compound & symmetry & case & theory & lowest ω$_{opt}$(Γ) (< 0 if imaginary) [1/cm] \\
\hline
TaPdNi2Ge2 & P4mm & - & DFT (r2SCAN) & 84.93 \\
trigonal Mg-Y-Ir-In compound MgYIr$_{2}$In$_{2}$ & P-3m1, #164 & - & DFT (r2SCAN) & 57.63 \\
MoPt3 & Pmmn & +0.8% biaxial strain in the (100) plane & DFT (PBEsol) & 86.69 \\
CdHgSeTe & Pm & +0.8% uniaxial strain along [001] & MACE-MPA-0 (machine-learned potential) & 22.70 \\